DFT results

Within rev-vdW-DF2//r²SCAN+rVV10, the reaction [C2H5O]* + MoO2Cl2 → Cl* + [C2H5O]MoO2Cl at a full inhibitor layer of ethanol (bound by EtOH + OH* → C2H5O* + H2O; 3.4 per nm²), less one molecule per cell, on amorphous MoO3 slab with a surface OH density of 4.1 per nm², modeling the native oxide on molybdenum (A = 1.46 nm² per cell) (remark: not checked against measurements; in the adsorbed product the ligand only bridges to the surface; one patch of a glass that a learned potential made) is found to have an energy of the adsorbed products relative to the separated reactants of -0.43 eV.
The reaction O-H* + ZrCl4 → O-ZrCl3* + HCl at a full inhibitor layer of (dimethylamino)trimethylsilane (bound by SiMe3(NMe2) + H* → SiC3H9* + C2H7N; 2.5 per nm²), less one molecule per cell, on a-HfO2 (6.7 OH/nm²) (1.19 nm² supercell, gas pressure 10 Pa) was studied in transition-state theory on ωB97M-V//r²SCAN+rVV10 (remark: not checked against measurements; one patch of a glass that a learned potential made; with estimated vibrations), where its lg(r_net / s⁻¹) per site, competing pathways excluded, T = 150 °C equals 0.7, its lg(r_net / s⁻¹) per site, competing pathways excluded, T = 250 °C equals 3.0 and its lg(r_net / s⁻¹) per site, competing pathways excluded, T = 350 °C equals 4.0.
The reaction N-H* + SiMe3(NMe2) → N-SiMe3* + HNMe2 (SiMe3(NMe2) = (dimethylamino)trimethylsilane) on θ-TaN(0001), with a full layer of NH in the places of the next N (0.89 nm² cell) was studied in rev-vdW-DF2//r²SCAN+rVV10 (remark: not checked against measurements; a structure isn't fully relaxed; its electronic state is in doubt), where its energy of the adsorbed products relative to the separated reactants equals -0.59 eV, its overall energy change of reaction from isolated reactants to isolated products equals -0.20 eV and its energy required to desorb the gaseous product equals 0.40 eV.
The reaction [C4H9S]* + Hf(NMe2)4 → NMe2* + [C4H9S]Hf(NMe2)3 (Hf(NMe2)4 = tetrakis(dimethylamido)hafnium) at a full inhibitor layer of butanethiol (bound by BuSH + OH* → C4H9S* + H2O; 5.5 per nm²) on hydroxylated wurtzite ZnO(0001) (5.6 bridging OH/nm²) (A = 1.44 nm² per cell) was studied in optB88-vdW//r²SCAN+rVV10 (remark: not checked against measurements; from a constrained structure, not a true saddle; the polar slab has an unscreened field), where its ETS relative to the separated reactants equals 6.53 eV and its reaction barrier from the adsorbed state equals 7.29 eV.
Within r²SCAN+rVV10, Mo(CO)6 adsorbed on OCH3-functionalized α-cristobalite SiO2(101) (4.9 groups nm⁻²) (A = 1.63 nm² per cell) (remark: a lower, reacted state exists) is found to have a Δμz of the cell on adsorption, with z along the outward normal and positive meaning positive end outward of -0.28 e Å, an adsorption-energy ZPE correction of 0.02 eV and a harmonic entropy change of adsorption, ΔS_ads(250 °C, 1 bar) of -173 J/(mol K).
The reaction Mo(CO)6 → Mo(CO)5* + CO* at a full inhibitor layer of trichloro(propyl)silane (bound by Si(nPr)Cl3 → SiC3H7Cl2* + Cl*; 1.7 per nm²), less one molecule per cell, on bare TiN(100) (1.78 nm² cell) was studied in r²SCAN+rVV10 (remark: its electronic state is in doubt), where its length of the reacting Mo–C bond in the transition-state structure equals 2.71 Å, its length of the reacting Mo–Ti bond in the transition-state structure equals 3.68 Å and its length of the reacting C–Ti bond in the transition-state structure equals 2.49 Å.
Methoxo(methyl)bis(methylcyclopentadienyl)hafnium adsorbed on (0001) face of 4H-SiC with a single OH on every outermost silicon (A = 0.98 nm² per cell) was studied in r²SCAN+rVV10 (remark: not checked against measurements; on the hexagonally stacked one of this polytype's two terraces), where its adsorption energy for molecular (undissociated) adsorption, negative if favourable equals -0.82 eV.
Within transition-state theory on rev-vdW-DF2//r²SCAN+rVV10, MoCl5 adsorbed on a full inhibitor layer of aniline (bound by aniline + OH* → C6H6N* + H2O; 3.8 per nm²) on model Ru native oxide: disordered RuO2 overlayer on Ru(0001), 3.8 OH per nm² (A = 1.57 nm² per cell) (remark: not checked against measurements; its electronic state is in doubt; one patch of a glass that a learned potential made; the adsorbed precursor is ionized, so this holds only at about one per cell; with estimated vibrations) is found to have an Arrhenius activation energy for molecular desorption (400 °C) of 0.74 eV, a log10 of the molecular desorption rate constant in s⁻¹ at 250 °C of 9.7, a log10 of the molecular desorption rate constant in s⁻¹ at 400 °C of 11.3 and a log10 of the molecular desorption rate constant in s⁻¹ at 550 °C of 12.3.